Simulation summary

gas-phase ion-pair formation e⁻ + SiH2(PMe3) → SiH2⁻ + PMe3⁺ + e⁻ by r2SCAN-D4//ωB97X-D3(BJ) (remark: not checked against measurements) → thermochemical threshold energy at 0 K 8.06 eV
gas-phase reaction TaH3Cp2 → TaHCp2 + H2 by ωB97M(2)//PBE0-D3(BJ) (remark: not checked against measurements) → reaction enthalpy at 298 K 140.0 kJ/mol
antipolar orthorhombic (Pbca) Hf0.5Zr0.5O2 doped with 3.12 cat.% Be, charge-compensated by oxygen vacancies on 1.56% of the O sites, cell and ions relaxed to zero stress, single Zr16Hf15BeO63 SQS cell by r2SCAN+rVV10 → effective coordination number of Be 3.0, mean bond length of Be 1.573 Å, effective coordination number of Hf 6.7, mean bond length of Hf 2.128 Å, effective coordination number of Zr 6.7, mean bond length of Zr 2.147 Å
H_i defect in amorphous In-Ga-Zn oxide, cation ratio In:Ga:Zn = 2:1:2, charge +1, hydroxyl configuration, O coordinated to Zn at 1.94 Å and In at 2.06 Å, second-nearest O to H at 1.78 Å by r2SCAN (remark: a learned potential made the glass; this method's wavenumbers just missed their lab check) → harmonic O-H stretch wavenumber 3269 cm-1, O-H bond length 0.987 Å, Bader charge of H 0.63 e
In-Ga-Zn oxide (amorphous, 2:1:1 metal atomic ratio), O atom (neighbours Zn at 1.97 Å (which has 4 O), In at 2.06 Å (5 O), In at 2.12 Å (5 O)), pristine, quenched model 1, 1 eV broadening, energies calibrated against the measured ZnO peak by r2SCAN with a full core hole (remark: such values missed their lab check; a learned potential made the glass) → onset of the O K-edge absorption (where the cross-section reaches 0.25 Mb) 531.24 eV, centroid of the O K-edge absorption (over 528 to 548 eV) 538.05 eV, peak energy of the O K-edge absorption (1st of 4 peaks) 532.9 eV, peak energy of the O K-edge absorption (2nd of 4 peaks) 537.0 eV, peak energy of the O K-edge absorption (3rd of 4 peaks) 539.7 eV, peak energy of the O K-edge absorption (4th of 4 peaks) 543.7 eV
GaN (P63mc), Ge on Ga's site at the threading mixed (a+c) dislocation, Burgers vector 1/3⟨11-23⟩, line along [0001], glide plane (1-100), lowest core structure found, one defect per 10.4 Å of line by r2SCAN (remark: this method missed its lab check in Si; may not be converged with the cell's size) → binding energy to the dislocation (positive if they attract, charge +1) 0.69 eV
the gas-phase dissociation Al(EtCp)Me2 → AlMe2 + EtCp by ωB97M-V//ωB97X-D3(BJ) (remark: not checked against measurements) → bond dissociation energy at 0 K 3.49 eV
a-InGaZnO4 at a low density of 5.24 g/cm³, Zn atom (bonded to 5 O; 3.76 Å from the defect) at an O vacancy (charge 0; the missing O was bonded to 2 In and 1 Zn; nearest metals In at 1.6 Å, In at 1.7 Å, Zn at 2.2 Å, Ga at 3.2 Å and Zn at 3.3 Å) by LAK on r2SCAN geometries (remark: such values missed their lab check; a learned potential made the glass) → quadrupole coupling C_Q of ⁶⁷Zn -30.0 MHz
(benzene)(1,3-cyclohexadiene)ruthenium adsorbed on β-Si3N4(0001) with 6.0 F and 6.0 NH per nm², coverage 0.67 per nm², intact by r2SCAN+rVV10 → deformation energy of the surface 0.02 eV, deformation energy of the adsorbate 0.01 eV, interaction energy of the deformed adsorbate and surface -0.72 eV, nonlocal dispersion term of the adsorption energy -0.51 eV
monoclinic ZrO2, point defect C_i, charge +4, C1 symmetry, local vibrational mode: the 2nd highest of 4 by r2SCAN (remark: its lab check passed, but had no case like this; the structure may be metastable in r2SCAN) → isotope shift of the harmonic wavenumber (¹³C in place of ¹²C at the defect's C) -39.8 cm-1, isotope shift of the harmonic wavenumber (¹⁸O in place of ¹⁶O at an O 1.29 Å from the defect's C) -12.4 cm-1
gaseous Fe(allyl), name: (allyl)iron by CCSD(T)//ωB97X-D3(BJ) (remark: not checked against measurements) → anion vertical detachment energy 0.99 eV
single W adatom on a pseudomorphic Mo bilayer on W(110) by r2SCAN+rVV10 (remark: this method missed its lab check on metal adatoms; the added element's arrangement is assumed) → adsorption energy from the free atom (negative if bound) -6.451 eV
wurtzite AlN with Zn on 8.33% of the cation sites and Zr on 8.33% of the cation sites, (0001) film at -3% biaxial strain, one quasi-random Al40Zn4Zr4N48 cell, single domain by PBEsol (remark: not checked against measurements) → piezoelectric constant e33 1.31 C/m², piezoelectric constant e31 -0.86 C/m², piezoelectric constant e15 -0.60 C/m², piezoelectric constant e31,f of a clamped film -1.30 C/m²
gaseous WOS2⁻, doublet, anion of: oxodisulfidotungsten by ωB97X-D3(BJ) → zero-point energy 0.153 eV
diffusion of the Ni self-interstitial along the coincidence interface of NiAl(110) with Ru(0001), matched at 8:15 surface cells, rotated by 30°, Ru strained by -0.2% and -2.2% by r2SCAN (remark: this method missed its lab check; an idealized interface; a path might leave an antisite behind) → migration barrier (along [001]) 1.13 eV
tetragonal (P42/nmc) Hf0.5Zr0.5O2:Pb with Pb at a cation-site fraction of 9.38% and compensating V_O at an O-site fraction of 4.69%, cell and ions relaxed to zero stress, single Zr15Hf14Pb3O61 SQS cell by r2SCAN (remark: not checked against measurements; the tetragonal cell is distorted, and is tetragonal only on average) → mean optical permittivity 4.99
gaseous AlMe(NMe2), name: (dimethylamido)(methyl)aluminium by binary-encounter-Bethe (BEB) theory on Hartree-Fock orbitals with an ωB97M-V threshold (remark: not checked against measurements) → electron-impact ionization rate coefficient (Maxwellian electrons, kT = 2 eV) 9.4e-16 m³/s, electron-impact ionization rate coefficient (Maxwellian electrons, kT = 3 eV) 5e-15 m³/s, electron-impact ionization rate coefficient (Maxwellian electrons, kT = 5 eV) 2.5e-14 m³/s, electron-impact ionization rate coefficient (Maxwellian electrons, kT = 10 eV) 1.1e-13 m³/s
Σ51 (117)[1-10] symmetric tilt grain boundary in CsCl-type IrAl by r2SCAN → shortest Al-Al distance 2.59 Å, shortest Al-Ir distance 2.43 Å, shortest Ir-Ir distance 2.71 Å
bare (100)-oriented TiN surface, ordered monolayer of the thiol C2H6S (R-SH → RS* + ½ H2, R = ethyl), packing density 3.2 molecules/nm², 2 per supercell by optB88-vdW on rev-vdW-DF2 geometries (remark: this kind of calculation missed its lab check; such changes were mostly too negative; noisy by about 0.05 eV) → change in work function on coating 0.79 eV
amorphous In2O3 (a-In2O3), O atom (bonded to 4 In; 2.76 Å from the defect) at an O vacancy (charge 0; the missing O was bonded to 4 In; nearest metals In at 1.6 Å, In at 1.8 Å, In at 2.4 Å, In at 2.5 Å and In at 3.7 Å) by r2SCAN (remark: such values missed their lab check; a learned potential made the glass) → quadrupole coupling C_Q of ¹⁷O 1.68 MHz, field-gradient asymmetry η 0.27
a-SiO2 (4.1 OH/nm²), reaction O-H* + Hf(NMe2)4 → O-Hf(NMe2)3* + HNMe2 (Hf(NMe2)4 = tetrakis(dimethylamido)hafnium) at a full inhibitor layer of butyltrihydroxysilane (bound by Si(nBu)(OH)3 + H* → SiC4H11O2* + H2O; 2.8 per nm²), 1.45 nm² periodic slab model by optB88-vdW//r2SCAN+rVV10 (remark: not checked against measurements; one patch of a glass that a learned potential made; the separated products may be too high; the slab has a lower form) → reaction energy (from the separated reactants to the separated products) -1.13 eV
aqueous conversion of [Fe(C5H9NO2)(OH)(H2O)4]²⁺ (octahedral, sextet, ligand bound by 1 carboxyl O, protonated at amine N) to [Fe(C5H9NO2)(OH)(H2O)3]²⁺ (octahedral, sextet, ligand bound by 2 carboxyl O, protonated at amine N), balanced by liquid water; ligand, in any protonation state: L-prolinate by r2SCAN-D4/SMD//B3LYP-D4 with no outer waters (remark: not checked against measurements) → standard Gibbs energy change at 25 °C 16.5 kJ/mol
isolated neutral Fe–Ir atom pair, lowest-lying electronic state obtained by scalar-relativistic r2SCAN → energy of the next electron configuration found above the lowest (0.3 Å apart) 0.56 eV, energy of the next electron configuration found above the lowest (0.35 Å apart) 0.50 eV, energy of the next electron configuration found above the lowest (0.4 Å apart) 0.31 eV, energy of the next electron configuration found above the lowest (0.45 Å apart) 0.63 eV, energy of the next electron configuration found above the lowest (0.5 Å apart) 0.85 eV, energy of the next electron configuration found above the lowest (0.6 Å apart) 0.64 eV
OBO adsorbed on Ru(10-15) by optB88-vdW//rev-vdW-DF2 (remark: the same calculation in rev-vdW-DF2 missed its lab check) → formation energy (against H2O(g), BH3(g) and H2(g)) -3.68 eV
the reaction CHCHO* → HCO* + CH* on Cu(111) by rev-vdW-DF2 → C-C distance in the transition state (breaking bond) 2.33 Å, magnitude of the transition state's imaginary frequency (rigid slab) 116 cm-1, net Bader charge on the adsorbate in the transition state -0.83 e, zero-point correction to the forward barrier -0.10 eV
intermediate in the aqueous oxidation of the Si-C bond of Si(OSiH3)3-CH3 (a cluster model of a low-k organosilicate) by H2O2 with F⁻, 3 further explicit waters, etchant at 1 mol/L, its parts already together, multistep oxidation; at this point: adduct by ωB97M-V/SMD//B3LYP-D4 → Si-C Wiberg bond order (bond to the leaving group) 0.80, intrinsic atomic orbital charge on the central Si 1.74 e, intrinsic atomic orbital charge on the leaving C -0.90 e
anatase TiO2 with 1 Ti replaced by Zr in a supercell of 8 formula units, (101) film at -2% biaxial strain, space group Cm, the ideal anatase cell's axes by PBEsol (remark: the same calculation in r2SCAN+rVV10 missed its lab check; the cell is polar, so this may be a frozen ferroelectric's response; r2SCAN+rVV10 missed a lab check of how strain shifts anatase's soft mode) → soft-mode frequency along a 106 cm-1, soft-mode frequency along b 136 cm-1, soft-mode frequency along c 300 cm-1, soft-mode share of the ionic permittivity along a 0.11, soft-mode share of the ionic permittivity along b 0.14, soft-mode share of the ionic permittivity along c 0.29
free-standing (100) film of 4 cation layers cut from body-centred tetragonal (P42/mnm) ZnO, bare slab, Miller indices for a 5.5 × 5.5 × 3.3 Å cell by one-shot HSE06 on r2SCAN+rVV10 orbitals and geometries (remark: not checked against measurements) → surface energy (mean of both faces) 0.7 J/m², energy relative to the bulk wurtzite (P63mc) phase 237.4 meV per cation, energy of the crystal that it was cut from relative to the bulk wurtzite (P63mc) phase 50.7 meV per cation
amorphous HfAl2O5 with one added Ru atom, charge state +2, E_F at midgap, averaged over the lowest-energy site of each cell by PBEsol on r2SCAN geometries (remark: not checked against measurements; a learned potential made the glass; the glass settled further in some cells) → solution energy (against bulk Ru) 2.67 eV, solution energy (against a free Ru atom) -5.10 eV
aqueous equilibrium [Ca(H2O)9]²⁺ + C2H4O7P2⁴⁻ ⇌ [Ca(C2H4O7P2)(H2O)4]²⁻ + 5 H2O, ligand, in any protonation state: 1-hydroxyethane-1,1-diphosphonate by LC-ωPBE-D3(BJ)/SMD//B3LYP-D4 with no outer waters (remark: the same calculation in ωB97M-V/SMD missed its lab check; the method's mean absolute error on like measurements is 8.8 log units) → log10 of the binding constant at 25 °C 28.2
gas-phase dissociation BMe(OH)2 → B(OH)2 + CH3 by ωB97M-V//ωB97X-D3(BJ) (remark: not checked against measurements) → bond dissociation energy at 0 K 4.56 eV
O vacancy decorated with 2 F atoms near the amorphous Al2O3/amorphous SiO2 interface, 1.2 angstroms inside the Al2O3 (amorphous) from interface 1 by r2SCAN (remark: one site in one model; a nearby site is lower; a lower state of another sort isn't counted; includes a wider rearrangement of the stack; a lower structure may be missing; not checked against measurements) → binding energy (positive if bound) relative to 2 free F atoms (Fermi level at the VBM of amorphous Al2O3) 8.08 eV, binding energy (positive if bound) relative to 2 free F atoms (Fermi level at mid-gap of amorphous Al2O3) 12.45 eV